Crystal  Symmetry  Method  Remark  Result
V3Si2O8  P21/c, #14  r2SCAN+rVV10  -  bulk modulus K 141 GPa
Ta3Ga2N(211) slab  P4132, #213  GGA-PBEsol  -  work function 3.9 eV
W2AlB2  Cmmm, #65  r²SCAN  -  average surface energy of the equilibrium crystal shape 2.461 J m-2; Wulff area ratio A_{hkl}/A_total for the dominant form 34 %; flatness of the equilibrium crystal shape 1.08; Wulff shape elongation 1.08; sphericity Ψ of the equilibrium particle shape 0.93; formation energy E_f of 5 nm NPs -0.077 eV per atom
CaMg4Zn2  P42/mnm, #136  r2SCAN+rVV10  -  bulk modulus K 43 GPa
AgMnVO4  Pnma  r2SCAN+U  -  ΔG(*OH) 0.66 eV
Sc4AsS3(100) slab  I4/mmm, #139  r²SCAN  on (100), N next to Sc, H to As and Sc  NH3 dissociation barrier relative to the adsorbed molecule at the r2SCAN level 1.70 eV; activation barrier E_a for dissociative adsorption of NH3(g) calculated with the r2SCAN functional 0.80 eV; transition-state energy E_TS for dissociative adsorption of NH3 (r²SCAN) 0.796 eV
Ba2Ti6O13  C2/m  r2SCAN+U  -  density 4.74 g/cm³; ΔE vs. competing phases -5 meV per atom
Sr2MgTeO6(110) slab  C2/m, #12  band alignment (HSE06, as a correction to r2SCAN)  about 2.2 eV less on a face of like energy  HSE06 electron injection barrier from cubic SiC 3.62 eV
CaSn4Te5  I4/mmm  r2SCAN+rVV10  -  calculated direct band gap 0.37 eV
Li2SnF6  P42/mnm, #136  HSE  -  calculated direct band gap 7.78 eV; calculated E_g (with SOC) 7.78 eV; density 3.96 g/cm³; ΔE vs. competing phases -36 meV per atom
BiSbS3(100) slab  Pnma, #62  r2SCAN+D4  -  VBM depth below vacuum 5.6 eV
Ta2VO6  P42/mnm  r²SCAN  -  net spin moment 0.0 μ_B/atom